DFT results

We ran LDA on a neutral S vacancy (site 1 of 4) in TaMoS4 [P-3m1] (36-atom cell) (remark: doubtful) and found that its density of states within about 0.4 eV of the Fermi level is 0.295 states/eV per atom.
When Mg2ZnO3 (11-20) [P-3m1, trigonal] (9.0 Å film) is calculated with PBE+U, the electron affinity is 3.21 eV.
We ran r2SCAN on Cs2CoNiCl6 [P-3m1, trigonal] and found that its largest spin moment on one atom is 2.603 μB.
We ran PBEsol on Li2Sn5 [P4/mbm, tetragonal] and found that its density of states within about 0.4 eV of the Fermi level is 0.363 states/eV per atom.